- cubic O$_{3}$Sc$_{2}$ (Ia$\bar{3}$), Va$_{\mathrm{O}}$–H$_{\mathrm{i}}$, charge +1, atom: Sc with 5 O at 2.04 to 2.14 Å and 1 H at 2.17 Å, 2.2 Å from the defect: r²SCAN (remark: the H fills the vacancy) Bader charge of Sc (ground state) 2.03 e, change in the Bader charge of Sc (from the perfect crystal) -0.04 e